* Mg2Cd2SeTe3 [Amm2, orthorhombic]: DFT-HSE06 calculated lowest direct bandgap 1.942 eV
* Na2RbBiI6 [Fm-3m, cubic]: DFT-PBEsol (remark: doubtful) hole conductivity effective mass (directional harmonic mean) 1.384 m_0
* PbOSe [P2_13, cubic]: DFT-PBE (remark: doubtful) mean density of states in a window of roughly ±0.4 eV centred on EF 0.393 states/eV per atom
* Nb3MoRu4 [Pmmm, orthorhombic], at a pressure of 10 GPa: DFT-r2SCAN maximum distance from Mo to its first-shell neighbors 2.964 angstrom, volume strain εV -3.714 %